compound & symmetry & functional & remark & ΔE_f [eV per atom] \\
\hline
La₂PdPtGa₄Al₈ & I4/mmm, tetragonal & r²SCAN+rVV10 & doubtful: it includes the strain energy of another functional's geometry & -0.73 \\
Ca₄Zn₂Al intermetallic & R3̄m, rhombohedral & DFT (PBEsol) & - & -0.15 \\